r2SCAN gives rubidium tetraborate (P-1, No. 2) a minimum B–O interatomic distance of 1.36 Å and a minimum Rb–O interatomic distance of 2.75 Å. r2SCAN gives Cu9ZnGa2 (P4/mmm, No. 123) a shortest Cu–Cu bond length of 2.56 Å, a minimum Cu–Zn interatomic distance of 2.56 Å and a minimum Cu–Ga interatomic distance of 2.57 Å. r2SCAN gives LiLaW2O8 (P-1) a minimum W–O interatomic distance of 1.75 Å, a minimum Li–O interatomic distance of 1.94 Å and a minimum La–O interatomic distance of 2.46 Å. r2SCAN predicts that PdTiO4 (I41md, No. 109) has a minimum Ti–O interatomic distance of 1.91 Å and a minimum Pd–O interatomic distance of 1.98 Å. r2SCAN predicts that Ca2Pt2O7 (Fd-3m) has a minimum Pt–O interatomic distance of 1.98 Å and a minimum Ca–O interatomic distance of 2.21 Å. r2SCAN gives ZrTiCu (P4/mmm) a minimum Ti–Cu interatomic distance of 2.69 Å and a minimum Zr–Cu interatomic distance of 2.85 Å. r2SCAN+rVV10 predicts that C7H16N8O4S2 (C2, No. 5) has a minimum H–N interatomic distance of 1.01 Å, a minimum C–H interatomic distance of 1.09 Å, a minimum C–O interatomic distance of 1.25 Å, a minimum C–N interatomic distance of 1.31 Å and a minimum C–S interatomic distance of 1.68 Å. r2SCAN gives ZrBeHg (Cmcm, No. 63) a shortest Be–Be bond length of 2.12 Å, a minimum Be–Hg interatomic distance of 2.50 Å and a minimum Zr–Be interatomic distance of 2.64 Å. r2SCAN+rVV10 gives CsNa5Se3 (Cmcm, No. 63) a minimum Na–Se interatomic distance of 2.83 Å and a minimum Cs–Se interatomic distance of 3.73 Å. r2SCAN+U+rVV10 predicts that rubidium copper trichloride (C2/c, No. 15) has a minimum Cu–Cl interatomic distance of 2.30 Å and a minimum Rb–Cl interatomic distance of 3.36 Å. r2SCAN gives Ba2Au3ZnSn4 (P-4m2, No. 115) a minimum Au–Sn interatomic distance of 2.75 Å, a minimum Zn–Sn interatomic distance of 2.79 Å and a minimum Ba–Sn interatomic distance of 3.63 Å. r2SCAN+rVV10 gives Sr6Bi2PI3 (C2/m, No. 12) a minimum Sr–P interatomic distance of 3.04 Å, a minimum Sr–Bi interatomic distance of 3.27 Å and a minimum Sr–I interatomic distance of 3.51 Å. r2SCAN predicts that Sc5CP2 (Pbam, No. 55) has a minimum Sc–C interatomic distance of 2.22 Å and a minimum Sc–P interatomic distance of 2.64 Å. r2SCAN+U predicts that Li6Cr2O7 (P-1, No. 2) has a minimum Cr–O interatomic distance of 1.79 Å and a minimum Li–O interatomic distance of 1.93 Å. r2SCAN+rVV10 gives RbPu3I8 (R-3m, No. 166) a minimum Pu–I interatomic distance of 3.18 Å and a minimum Rb–I interatomic distance of 3.47 Å. r2SCAN gives Pd6AlSb (P4/mmm) a minimum Pd–Al interatomic distance of 2.74 Å, a shortest Pd–Pd bond length of 2.74 Å and a minimum Pd–Sb interatomic distance of 2.79 Å. r2SCAN gives Mo2Mn3Fe (P63/mmc, No. 194) a shortest Mn–Mn bond length of 2.34 Å, a minimum Mn–Fe interatomic distance of 2.41 Å and a minimum Mo–Mn interatomic distance of 2.79 Å. r2SCAN+rVV10 predicts that ordered FrGa0.5Al0.5Se2 (C2, No. 5) has a minimum Al–Se interatomic distance of 2.40 Å, a minimum Ga–Se interatomic distance of 2.41 Å and a minimum Fr–Se interatomic distance of 3.80 Å. r2SCAN gives MgH2F6 (C2/c, No. 15) a minimum H–F interatomic distance of 1.02 Å, a shortest F–F bond length of 1.40 Å and a minimum Mg–F interatomic distance of 1.98 Å. r2SCAN+U gives LiBaTiF6 (C2/c) a minimum Ti–F interatomic distance of 1.97 Å, a minimum Li–F interatomic distance of 2.00 Å and a minimum Ba–F interatomic distance of 2.60 Å. r2SCAN predicts that TaPd8 (I4/mmm) has a shortest Pd–Pd bond length of 2.71 Å and a minimum Ta–Pd interatomic distance of 2.73 Å. r2SCAN+rVV10 predicts that Fr2KScI6 (Fm-3m, No. 225) has a minimum Sc–I interatomic distance of 2.87 Å, a minimum K–I interatomic distance of 3.27 Å and a minimum Fr–I interatomic distance of 4.35 Å. r2SCAN gives ordered Hf0.5Zr0.5 (P-6m2, No. 187) a minimum Hf–Zr interatomic distance of 3.16 Å. r2SCAN+rVV10 gives La2SiTe (R-3m, No. 166) a minimum La–Si interatomic distance of 3.08 Å and a minimum La–Te interatomic distance of 3.31 Å. r2SCAN gives ZrIrPtZn (I-4m2, No. 119) a minimum Ir–Zn interatomic distance of 2.78 Å, a minimum Zr–Ir interatomic distance of 2.78 Å and a minimum Zr–Pt interatomic distance of 2.78 Å. r2SCAN+rVV10 predicts that C8H11ClN4S (P-1, No. 2) has a minimum C–H interatomic distance of 1.08 Å, a minimum C–N interatomic distance of 1.31 Å, a minimum C–Cl interatomic distance of 1.75 Å and a minimum C–S interatomic distance of 1.75 Å. r2SCAN gives Rh3IrPt2 (P4/mmm, No. 123) a minimum Rh–Ir interatomic distance of 2.67 Å, a shortest Pt–Pt bond length of 2.72 Å and a shortest Rh–Rh bond length of 2.72 Å. r2SCAN gives Ca4Au3Bi (I4/mmm, No. 139) a minimum Ca–Au interatomic distance of 3.12 Å and a minimum Ca–Bi interatomic distance of 3.25 Å. r2SCAN gives Sc6Rh5Ag (Immm, No. 71) a minimum Sc–Rh interatomic distance of 2.76 Å and a minimum Sc–Ag interatomic distance of 2.84 Å. r2SCAN predicts that TaPd4In (C2/m, No. 12) has a shortest Pd–Pd bond length of 2.73 Å, a minimum Ta–Pd interatomic distance of 2.73 Å and a minimum Pd–In interatomic distance of 2.80 Å. r2SCAN predicts that Sr2AgSi3 (Fddd) has a shortest Si–Si bond length of 2.36 Å, a minimum Ag–Si interatomic distance of 2.51 Å, a minimum Sr–Si interatomic distance of 3.28 Å and a minimum Sr–Ag interatomic distance of 3.36 Å. r2SCAN predicts that Hf2Ni3Sn2 (R3m, No. 160) has a minimum Hf–Ni interatomic distance of 2.60 Å and a minimum Ni–Sn interatomic distance of 2.64 Å.